Within r2SCAN+rVV10, rhodium triammine trichloride [P2_1/m] is found to have a mass per unit volume of 2.54 g cm⁻³.
Within r2SCAN, Ca2Pt3GeSi4 [P-4m2] is found to have a mass per unit volume of 7.98 g cm⁻³.
Within r2SCAN+U, CaCr(PO4)2 [P-3] (remark: elastically unstable) is found to have a mass per unit volume of 3.45 g cm⁻³.
Within r2SCAN, intermetallic MgCo4In6 [I-42m] is found to have a mass per unit volume of 7.36 g cm⁻³.
scandium platinum telluride (Sc6PtTe2) [P-62m] was studied in r2SCAN, where its mass per unit volume equals 5.98 g cm⁻³.
Zr3Fe3GaGe2 [P-62m] was studied in r2SCAN, where its mass per unit volume equals 7.40 g cm⁻³.
Within r2SCAN, MgZr4In5 [P4/mmm] is found to have a mass per unit volume of 7.26 g cm⁻³.
Within r2SCAN, intermetallic YWFe6Co5 [Imm2] is found to have a mass per unit volume of 8.83 g cm⁻³.
Within r2SCAN, intermetallic La2PdGa7 [P-4m2] is found to have a mass per unit volume of 7.26 g cm⁻³.
barium yttrium aluminum telluride (BaYAlTe4) [P2_1/m] was studied in r2SCAN+rVV10, where its mass per unit volume equals 5.29 g cm⁻³.
NiN2S2 [C2/m] was studied in r2SCAN+rVV10 (remark: elastically unstable), where its mass per unit volume equals 2.78 g cm⁻³.
potassium sodium iron chloride (K3NaFeCl6) [C2/c] was studied in r2SCAN+U+rVV10 (remark: elastically unstable), where its mass per unit volume equals 2.43 g cm⁻³. As measured, K3NaFeCl6 (rinneite, R-3c) has a density of 2.35 g/cm³ (specific gravity).
Ca3AgC4O12 [C2] was studied in r2SCAN, where its mass per unit volume equals 3.08 g cm⁻³.
Na3AsSO3·7H2O [P2_1] was studied in r2SCAN, where its mass per unit volume equals 2.00 g cm⁻³.
Within r2SCAN, langbeinite-type Be3Mg2K2F12 is found to have a mass per unit volume of 2.65 g cm⁻³.
intermetallic La2Pt4AuSn3 [P-4m2] was studied in r2SCAN, where its mass per unit volume equals 11.9 g cm⁻³.
Within r2SCAN, YbPd [Pm-3m] is found to have a mass per unit volume of 11.1 g cm⁻³.
intermetallic HfCoPt6 [P4/mmm] was studied in r2SCAN, where its mass per unit volume equals 19 g cm⁻³.
Within r2SCAN, intermetallic MgCo3In2 [P4/mmm] is found to have a mass per unit volume of 7.82 g cm⁻³.
Co4AuGa5 [P4/mmm] was studied in r2SCAN (remark: elastically unstable), where its mass per unit volume equals 10.2 g cm⁻³.
CaRuGa2 [Cmcm] was studied in r2SCAN, where its mass per unit volume equals 6.10 g cm⁻³.
CeCuAl [P-62m] was studied in r2SCAN, where its mass per unit volume equals 6.34 g cm⁻³.
intermetallic HfZr3Cu4 [Cm] was studied in r2SCAN, where its mass per unit volume equals 8.52 g cm⁻³.
Within r2SCAN, Sr2AlSbS5 [Cmc21] is found to have a mass per unit volume of 3.69 g cm⁻³.
intermetallic YGa5 [Cmmm] was studied in r2SCAN, where its mass per unit volume equals 6.46 g cm⁻³.
strontium cobalt ruthenium oxide (Sr6CoRu2O12) [C2/m] was studied in r2SCAN+U, where its mass per unit volume equals 5.62 g cm⁻³.
Within r2SCAN, strontium platinum gold germanide (Sr2Pt4AuGe3) [P-4m2] is found to have a mass per unit volume of 11.3 g cm⁻³.
HfBaGeO5 [C2/c] was studied in r2SCAN (remark: elastically unstable), where its mass per unit volume equals 6.54 g cm⁻³.
Within r2SCAN+U, LaCrAs2O8 [P-3m1] is found to have a mass per unit volume of 4.66 g cm⁻³.
Fe4P6ON12 [I-43m] was studied in r2SCAN, where its mass per unit volume equals 3.77 g cm⁻³.
intermetallic Ba2Pt4ZnSn3 [P-4m2] was studied in r2SCAN, where its mass per unit volume equals 10.4 g cm⁻³.
Within r2SCAN, Nb5O12F [Pmma] is found to have a mass per unit volume of 5.15 g cm⁻³. When Nb5O12F (orthorhombic) is measured, the density is 5.09 g/cm³ (calculated from X-ray cell).